compound, symmetry, system, functional, remark, result, lab value
(110) CdTe surface, -, 6.9 Å thick film, GGA-PBEsol, -, mean nearest-neighbor separation 2.768 angstrom; extent of the slab's atomic coordinates along the surface normal 4.964 angstrom; minimum distance between any two atoms 2.756 angstrom, -
TiMoN, No. 119, -, PET-OMAD-S (machine-learned potential), -, min. optical phonon freq. at Γ (imag. as negative) 185.3 cm⁻¹, -
ordered AlTe0.25Se0.25S0.5, No. 156, "substitutional germanium impurity at the aluminum site (site 3 of 4), 1 out of 16", MACE-MPA-0 (machine-learned potential), doubtful: it includes the strain energy of another functional's geometry, ΔE_sub 0.54 eV, -
LiCuIn2F8, No. 12, -, GGA-PBE, doubtful: it includes the strain energy of another functional's geometry, enthalpy of formation -2.25 eV/atom, -
(110) tetragonal GeO2 surface, -, 15.7 Å thick film, GGA-PBEsol, -, E_vac − E_CBM 6.37 eV, -
ScSbSeTe2, No. 160, -, r2SCAN+D3(BJ), -, calculated Eg (direct) 1.144 eV, -
NbW3S2Se6, No. 156, -, r2SCAN+D3(BJ), -, length of lattice vector a 3.302 angstrom; cell parameter along the c axis 25.61 angstrom, -
ordered Hf0.25Zr0.75NbN2, No. 187, -, GGA-PBEsol, -, density of electronic states g(E) within roughly 0.4 eV on either side of the Fermi level 0.371 states/eV per atom; excess enthalpy over a mechanical mixture of P3m1 ZrNbN2 and P3m1 HfNbN2 0.260 meV/atom, -
Ga5P4Sb, Cm, -, GGA-PBE, -, mean atomic volume 22.6 Å³ per atom, -
(100) Co2CSe surface, No. 31, 4.2 Å thick film, AM05, -, density of electronic states g(E) within roughly 0.2 eV on either side of the Fermi level 1.060 states/eV per atom, -
CaF2, Fm-3m, "(311) surface, 9.7 Å film", DFT-LDA, -, mean nearest-neighbor separation 2.177 angstrom; extent of the slab's atomic coordinates along the surface normal 8.713 angstrom; minimum distance between any two atoms 2.073 angstrom, -
(11-20) ordered In0.5Al0.5P0.5As0.5 surface, No. 156, 6.2 Å thick film, HSE06@PBE, -, calculated Eg (direct) 1.611 eV, -
(100) TiNiGe surface, No. 62, 12.4 Å thick film, GGA-PBEsol, -, mean nearest-neighbor separation 2.375 angstrom; extent of the slab's atomic coordinates along the surface normal 11.47 angstrom; minimum distance between any two atoms 2.258 angstrom, -
(11-20) ordered Sn0.5Ge0.5Se0.5Te0.5 surface, No. 160, 8.4 Å thick film, revPBE, -, calculated band gap 0.87 eV, -
NaScSTe, No. 160, -, GGA-PBEsol, -, calculated band gap 0.45 eV, -
Sb3Al3P2As4, Cm, -, GGA-PBEsol, -, mean atomic volume 23.7 Å³ per atom, -
(001) Sn surface, No. 64, 12.9 Å thick film, r²SCAN, -, vacuum work function 4.12 eV, "Sn (β (white), I41/amd): work function = 4.42 eV (photoelectric)"
LiCl, No. 71, "neutral native chlorine interstitial, (110)-oriented, in-plane biaxial strain of +1.5%, supercell size 54 atoms", GGA-PBEsol, -, calculated largest spacing between adjacent energy levels near the Fermi level 3.746 eV; calculated energy gap between occupied and unoccupied states 0.000 eV, "undoped LiCl (NaCl structure, Fm-3m): band gap = 9.5 eV (approximate value)"
4H-SnS2, No. 186, "2D sheet, 1 layer thick", PBEsol+D3(BJ), -, ionisation energy 6.68 eV, "SnS2 (P-3m1): ionisation energy = 6.44 eV (single crystal, 300 K, slight surface contamination, possible band bending, XPS)"
GaBAl2N4, No. 6, -, DFT-LDA, -, calculated band gap 3.75 eV, -
ZrSi3O8, No. 5, "substitutional nitrogen impurity at the oxygen site (site 2 of 4), 1 out of 16", PW91, doubtful: it includes the strain energy of another functional's geometry, ΔE_sub 5.27 eV, -
TaNb2N3, No. 187, -, GGA-PBEsol, -, length of lattice vector a 2.930 angstrom; cell parameter along the c axis 8.584 angstrom, -
(110) WNi surface, No. 123, 5.6 Å thick film, GGA-PBE, doubtful: it includes the strain energy of another functional's geometry, surface energy per unit area 2.93 J/m2, -
Hg2ZnTe3, -, "(010)-oriented film, ~13 Å slab cut parallel to the {110} planes of the cubic parent structure", DFT-LDA, -, length of lattice vector a 4.437 angstrom; lattice parameter b 6.300 angstrom; mean nearest-neighbor separation 2.648 angstrom; thickness between the outermost atoms 11.31 angstrom, -